| formula | space group | experimental value | method | shear modulus [GPa] | Young's modulus [GPa] |
|---|---|---|---|---|---|
| GeSiS4 | P21/c | - | r²SCAN+rVV10 | 8 | 21 |
| hexagonal Pt2LuB | #180 | - | r2SCAN meta-GGA | 57 | 154 |
| orthorhombic VNb3 | #63 | - | GGA-PBEsol | 23 | 67 |
| cubic Ni3Sc | #221 | - | r2SCAN meta-GGA | 81 | 209 |
| tetragonal Co3Ti2Sc | #123 | - | r²SCAN+rVV10 | 88 | 219 |
| orthorhombic Sc4As3Se | #65 | - | r²SCAN+rVV10 | 65 | 158 |
| rhombohedral Cu4CaP2 | #166 | - | r2SCAN meta-GGA | 36 | 96 |
| orthorhombic AlScB3 | #63 | - | r2SCAN meta-GGA | 186 | 421 |
| tetragonal Zr7HfRa8O24 | #139 | - | r2SCAN meta-GGA | 101 | 250 |
| Ca2Rh2Zn | Immm | - | r2SCAN meta-GGA | 30 | 81 |
| Hg6Si2O7 | C2/m | - | r2SCAN meta-GGA | 24 | 65 |
| trigonal Pt3P2S8 | #164 | - | r²SCAN+rVV10 | 10 | 25 |
| Ga16Sn7OsO32 | Cm | - | r2SCAN meta-GGA | 30 | 78 |
| hexagonal GdCl2 (gadolinium dichloride) | #194 | - | r²SCAN+rVV10 | 15 | 39 |
| Y3InN2 | P63/mmc | - | r²SCAN+rVV10 | 72 | 178 |
| tetragonal ZrHf2Si2 | #127 | - | r2SCAN meta-GGA | 99 | 242 |
| tetragonal Sn2AgEr | #123 | - | r²SCAN+rVV10 | 27 | 73 |
| Mg2Ti4O9 | P-3c1 | - | r2SCAN meta-GGA | 86 | 225 |
| hexagonal BiAcLi | #187 | - | r²SCAN+rVV10 | 34 | 82 |
| orthorhombic NbTiB2 | #38 | - | r²SCAN+rVV10 | 201 | 475 |
| monoclinic AlCoO3 | #11 | - | r²SCAN+U+rVV10 | 82 | 214 |
| HgTe | P3221 | HgTe (F-43m): shear modulus 14.6 GPa (290 K, Hill average from single-crystal stiffnesses), Young's modulus 39.4 GPa (290 K, Hill average from single-crystal stiffnesses) | r²SCAN+rVV10 | 14 | 36 |
| tetragonal Ga3Co4V | #139 | - | r2SCAN meta-GGA | 90 | 234 |
| orthorhombic Mg2AsN3 | #44 | - | r2SCAN meta-GGA | 72 | 184 |
| tetragonal Be2SrN2 | #140 | - | r2SCAN meta-GGA | 75 | 184 |
| rhombohedral InCs4I5 | #166 | - | r²SCAN+rVV10 | 8 | 21 |
| orthorhombic CdSiN2 | #33 | - | r²SCAN+rVV10 | 96 | 248 |
| LiAlCl4 | P-42c | - | r2SCAN meta-GGA | 4 | 12 |
| Li2CaTiO4 | I-42m | - | r²SCAN+rVV10 | 38 | 100 |
| tetragonal Ti2ZrHfP2 | #107 | - | r2SCAN meta-GGA | 94 | 236 |
| tetragonal Co5Ti4Mg | #123 | - | r²SCAN+rVV10 | 88 | 216 |
| tetragonal GaTm4S3 | #139 | - | r²SCAN+rVV10 | 62 | 153 |